Computed values

orthorhombic Si<sub>2</sub>C (#20)
functional: GFN1-xTB (tight binding)
volume: 13.5 Å3/atom